DFT-r2SCAN gives a neutral Ca vacancy in CaRh2GeP in I4mm (25-atom cell, from the pure elements) a defect formation energy of 2.84 eV.